First-principles data

compound  symmetry  method  result
TiTa8Nb2  C2/m, No. 12  r2SCAN meta-GGA  titanium 3d density of states at the Fermi energy per eV per titanium atom 1.51; tantalum 5d density of states at the Fermi energy per eV per tantalum atom 1.11; niobium 4d density of states at the Fermi energy per eV per niobium atom 1.08
U2AsN2  P-3m1, No. 164  r2SCAN meta-GGA  uranium 6d density of states at the Fermi energy per eV per uranium atom 0.056; uranium 5f density of states at the Fermi energy per eV per uranium atom 0.94; arsenic 4s density of states at the Fermi energy per eV per arsenic atom 0.001; arsenic 4p density of states at the Fermi energy per eV per arsenic atom 0.043; nitrogen 2p density of states at the Fermi energy per eV per nitrogen atom 0.019
Co5Ni5Pt2  C2/m, No. 12  r2SCAN meta-GGA  cobalt 3d density of states at the Fermi energy per eV per cobalt atom 0.62; nickel 3d density of states at the Fermi energy per eV per nickel atom 0.57; platinum 5d density of states at the Fermi energy per eV per platinum atom 0.33
ScAgGa  C2/m, No. 12  r2SCAN meta-GGA  scandium 3d density of states at the Fermi energy per eV per scandium atom 0.79; silver 4d density of states at the Fermi energy per eV per silver atom 0.064; gallium 4s density of states at the Fermi energy per eV per gallium atom 0.016; gallium 4p density of states at the Fermi energy per eV per gallium atom 0.36
LaFe2GeN  Cmcm, No. 63  r2SCAN meta-GGA  lanthanum 5d density of states at the Fermi energy per eV per lanthanum atom 0.037; lanthanum 4f density of states at the Fermi energy per eV per lanthanum atom 0.009; iron 3d density of states at the Fermi energy per eV per iron atom 0.11; germanium 4s density of states at the Fermi energy per eV per germanium atom 0.003; germanium 4p density of states at the Fermi energy per eV per germanium atom 0.020; nitrogen 2p density of states at the Fermi energy per eV per nitrogen atom 0.018
Mg2AuIn8  P4/mmm  r2SCAN meta-GGA  gold 5d density of states at the Fermi energy per eV per gold atom 0.097; indium 5s density of states at the Fermi energy per eV per indium atom 0.14; indium 5p density of states at the Fermi energy per eV per indium atom 0.34
FeNi2Pd6  P-3, No. 147  r2SCAN meta-GGA  iron 3d density of states at the Fermi energy per eV per iron atom 0.49; nickel 3d density of states at the Fermi energy per eV per nickel atom 1.17; palladium 4d density of states at the Fermi energy per eV per palladium atom 0.38
K2IrTa3O12  R-3m, No. 166  r2SCAN meta-GGA  iridium 5d density of states at the Fermi energy per eV per iridium atom 1.59; tantalum 5d density of states at the Fermi energy per eV per tantalum atom 0.027; oxygen 2p density of states at the Fermi energy per eV per oxygen atom 0.29
Zr2TiNi  P4mm, No. 99  r2SCAN meta-GGA  zirconium 4d density of states at the Fermi energy per eV per zirconium atom 1.01; titanium 3d density of states at the Fermi energy per eV per titanium atom 1.00; nickel 3d density of states at the Fermi energy per eV per nickel atom 0.55
Rh2In2Ga  P4/mbm, No. 127  r2SCAN meta-GGA  rhodium 4d density of states at the Fermi energy per eV per rhodium atom 0.72; indium 5s density of states at the Fermi energy per eV per indium atom 0.046; indium 5p density of states at the Fermi energy per eV per indium atom 0.31; gallium 4s density of states at the Fermi energy per eV per gallium atom 0.048; gallium 4p density of states at the Fermi energy per eV per gallium atom 0.21
ZrCoAl3  Pnma, No. 62  r2SCAN meta-GGA  zirconium 4d density of states at the Fermi energy per eV per zirconium atom 1.21; cobalt 3d density of states at the Fermi energy per eV per cobalt atom 0.87; aluminum 3p density of states at the Fermi energy per eV per aluminum atom 0.22
LaNi6Si4  P-6m2, No. 187  r2SCAN meta-GGA  lanthanum 5d density of states at the Fermi energy per eV per lanthanum atom 0.67; lanthanum 4f density of states at the Fermi energy per eV per lanthanum atom 0.061; nickel 3d density of states at the Fermi energy per eV per nickel atom 0.56; silicon 3p density of states at the Fermi energy per eV per silicon atom 0.31
Y11Mg9Pd4  Cmmm, No. 65  r2SCAN meta-GGA  yttrium 4d density of states at the Fermi energy per eV per yttrium atom 1.33; palladium 4d density of states at the Fermi energy per eV per palladium atom 0.089
Ni2RhCu5  C2/m, No. 12  r2SCAN meta-GGA  nickel 3d density of states at the Fermi energy per eV per nickel atom 1.59; rhodium 4d density of states at the Fermi energy per eV per rhodium atom 1.96; copper 3d density of states at the Fermi energy per eV per copper atom 0.27
SrSc4Ag5  P4/mmm, No. 123  r2SCAN meta-GGA  strontium 4d density of states at the Fermi energy per eV per strontium atom 0.70; scandium 3d density of states at the Fermi energy per eV per scandium atom 0.95; silver 4d density of states at the Fermi energy per eV per silver atom 0.057
SrZn2In2  I4/mmm, No. 139  r2SCAN meta-GGA  strontium 4d density of states at the Fermi energy per eV per strontium atom 0.39; zinc 3d density of states at the Fermi energy per eV per zinc atom 0.010; indium 5s density of states at the Fermi energy per eV per indium atom 0.044; indium 5p density of states at the Fermi energy per eV per indium atom 0.48
SrMg2InSn2  P-3m1, No. 164  r2SCAN meta-GGA  strontium 4d density of states at the Fermi energy per eV per strontium atom 0.20; indium 5s density of states at the Fermi energy per eV per indium atom 0.42; indium 5p density of states at the Fermi energy per eV per indium atom 0.11; tin 5s density of states at the Fermi energy per eV per tin atom 0.016; tin 5p density of states at the Fermi energy per eV per tin atom 0.70
Cs2SrNpO6  Fm-3m, No. 225  r2SCAN meta-GGA  strontium 4d density of states at the Fermi energy per eV per strontium atom 0.14; neptunium 6d density of states at the Fermi energy per eV per neptunium atom 0.001; neptunium 5f density of states at the Fermi energy per eV per neptunium atom 0.72; oxygen 2p density of states at the Fermi energy per eV per oxygen atom 1.46
Sc2HfCo5B2  P4/mbm  r2SCAN meta-GGA  scandium 3d density of states at the Fermi energy per eV per scandium atom 0.16; hafnium 5d density of states at the Fermi energy per eV per hafnium atom 0.13; cobalt 3d density of states at the Fermi energy per eV per cobalt atom 0.21; boron 2p density of states at the Fermi energy per eV per boron atom 0.093
Ca3Bi2F  Pnma, No. 62  r2SCAN+rVV10  calcium 3d density of states at the Fermi energy per eV per calcium atom 0.075; bismuth 6s density of states at the Fermi energy per eV per bismuth atom 0.005; bismuth 6p density of states at the Fermi energy per eV per bismuth atom 0.31; fluorine 2p density of states at the Fermi energy per eV per fluorine atom 0.002
Zr2Ti3Cu2  R3m, No. 160  r2SCAN meta-GGA  zirconium 4d density of states at the Fermi energy per eV per zirconium atom 0.74; titanium 3d density of states at the Fermi energy per eV per titanium atom 0.71; copper 3d density of states at the Fermi energy per eV per copper atom 0.14
Sr3LaPd4  P4/mmm, No. 123  r2SCAN meta-GGA  strontium 4d density of states at the Fermi energy per eV per strontium atom 0.31; lanthanum 5d density of states at the Fermi energy per eV per lanthanum atom 0.75; lanthanum 4f density of states at the Fermi energy per eV per lanthanum atom 0.067; palladium 4d density of states at the Fermi energy per eV per palladium atom 0.076
Y6P5Br  C2/m, No. 12  r2SCAN meta-GGA  yttrium 4d density of states at the Fermi energy per eV per yttrium atom 0.45; phosphorus 3p density of states at the Fermi energy per eV per phosphorus atom 0.065; bromine 4p density of states at the Fermi energy per eV per bromine atom 0.047
WNi2Rh2  C2/m  r2SCAN meta-GGA  tungsten 5d density of states at the Fermi energy per eV per tungsten atom 0.80; nickel 3d density of states at the Fermi energy per eV per nickel atom 1.25; rhodium 4d density of states at the Fermi energy per eV per rhodium atom 0.97
Ba8P5Se  I-4, No. 82  r2SCAN+rVV10  barium 5d density of states at the Fermi energy per eV per barium atom 0.23; phosphorus 3p density of states at the Fermi energy per eV per phosphorus atom 1.68; selenium 4p density of states at the Fermi energy per eV per selenium atom 0.11
MoCo2Ir  Cmcm, No. 63  r2SCAN meta-GGA  molybdenum 4d density of states at the Fermi energy per eV per molybdenum atom 0.35; cobalt 3d density of states at the Fermi energy per eV per cobalt atom 0.49; iridium 5d density of states at the Fermi energy per eV per iridium atom 0.36
La2MgPt4Sb3  P-4m2, No. 115  r2SCAN meta-GGA  lanthanum 5d density of states at the Fermi energy per eV per lanthanum atom 0.77; lanthanum 4f density of states at the Fermi energy per eV per lanthanum atom 0.12; platinum 5d density of states at the Fermi energy per eV per platinum atom 0.23; antimony 5s density of states at the Fermi energy per eV per antimony atom 0.035; antimony 5p density of states at the Fermi energy per eV per antimony atom 0.29
Sr2Rh2Sn3  C2/m  r2SCAN meta-GGA  strontium 4d density of states at the Fermi energy per eV per strontium atom 0.32; rhodium 4d density of states at the Fermi energy per eV per rhodium atom 0.60; tin 5s density of states at the Fermi energy per eV per tin atom 0.049; tin 5p density of states at the Fermi energy per eV per tin atom 0.37
MgAg2Ga6  P21/c, No. 14  r2SCAN meta-GGA  silver 4d density of states at the Fermi energy per eV per silver atom 0.065; gallium 4s density of states at the Fermi energy per eV per gallium atom 0.094; gallium 4p density of states at the Fermi energy per eV per gallium atom 0.31
Sc6MnCu5  Immm, No. 71  r2SCAN meta-GGA  scandium 3d density of states at the Fermi energy per eV per scandium atom 0.74; manganese 3d density of states at the Fermi energy per eV per manganese atom 0.46; copper 3d density of states at the Fermi energy per eV per copper atom 0.11
LaCu3Si2  C2/m, No. 12  r2SCAN meta-GGA  lanthanum 5d density of states at the Fermi energy per eV per lanthanum atom 0.45; lanthanum 4f density of states at the Fermi energy per eV per lanthanum atom 0.078; copper 3d density of states at the Fermi energy per eV per copper atom 0.11; silicon 3p density of states at the Fermi energy per eV per silicon atom 0.37
Zr5Al2Sn  I4/mcm, No. 140  r2SCAN meta-GGA  zirconium 4d density of states at the Fermi energy per eV per zirconium atom 0.98; aluminum 3p density of states at the Fermi energy per eV per aluminum atom 0.22; tin 5s density of states at the Fermi energy per eV per tin atom 0.008; tin 5p density of states at the Fermi energy per eV per tin atom 0.12